Calculated properties

## Al4 B2 Ga1 In1 P8 (#6)
DFT-PBE results
density: 3.086 g/cm3
average nearest-neighbor distance: 2.214 Å
a: 7.536 Å
unit-cell edge length b: 3.731 Å
unit-cell edge length c: 10.76 Å
lattice angle β of the conventional cell: 90.14 degrees

## Al1 In1 O3 (#155)
DFT-PBEsol results
static dielectric constant ε_0: 13

## As2 Ga1 In2 Sb1 (#156), gallium-site mercury (Hg_Ga), sublattice concentration 1/4
DFT-PBEsol results
energy of substitution: 0.7 eV

## AlCo (P-6m2), Ru substituting for Co, 1 in 18
DFT-PBEsol results
energy of substitution: -0.1 eV

## ferroelectric LiNbO3 (R3c), (11-20) surface, 7.6 Å film
DFT (LDA) results
E_vac − E_CBM: 4.7 eV
experimental value: LiNbO3 (R3c): electron affinity = 1.5 eV

## (11-20)-oriented As1 Ca1 Cd1 Cl1 surface (#187), 7.0 Å slab
DFT-PBE results
specific surface energy: 0.2 J m⁻²

## wurtzite InSb (P63mc), Te substituting for Sb, 25% Te
DFT-PBE results
a: 4.779 Å
unit-cell edge length c: 7.697 Å
⟨d_NN⟩ (dopant site, 4-fold coordination): 2.962 Å
relative change in volume per atom: 4.187 %

## Pt4 Si4 Ti1 Zr3 (#6), platinum-site nickel (Ni_Pt) (site 4 of 4), sublattice concentration 1/8
SevenNet-0 (machine-learned potential) results
energy of substitution: 0.6 eV

## InGaAsP (Pmm2), neutral Ga-on-As antisite (next to 4 Ga), 24-atom cell, from the pure elements
DFT-PBEsol results
E_form: 2.0 eV

## (11-20)-oriented Cd2 I1 P1 surface (#156), 4.3 Å slab
PBEsol+D3 results
remark: doubtful: it includes the strain energy of another functional's geometry
specific surface energy: 0.3 J m⁻²

## (111)-oriented Cu3Au-type HfRh3 surface, 6.8 Å slab
DFT-PBE results
specific surface energy: 2.2 J m⁻²

## (11-20)-oriented Co1 O1 Pt1 Se1 surface (#160), 4.6 Å slab
DFT-PBEsol results
density of states N(E) averaged over approximately E_F ± 0.2 eV: 0.999 states/eV per atom